DFT results

Task: estimate the LAK with a full core hole on r²SCAN geometries result for an O atom (neighbours Ga at 1.93 Å (which has 5 O), In at 2.07 Å (6 O), In at 2.19 Å (6 O)) in amorphous In-Ga-Zn oxide (In:Ga:Zn = 3:1:1) (defect-free, quenched sample 7, 1 eV broadening, energy scale calibrated to ZnO's measured peak) (remark: such values missed their lab check; a learned potential made the glass).
Answer: onset of the O K-edge absorption (where the cross-section reaches 0.25 Mb) 531.65 eV, centroid of the O K-edge absorption (over 528 to 548 eV) 538.56 eV, peak energy of the O K-edge absorption (1st of 4 peaks) 534.3 eV, peak energy of the O K-edge absorption (2nd of 4 peaks) 537.1 eV, peak energy of the O K-edge absorption (3rd of 4 peaks) 540.2 eV and peak energy of the O K-edge absorption (4th of 4 peaks) 542.9 eV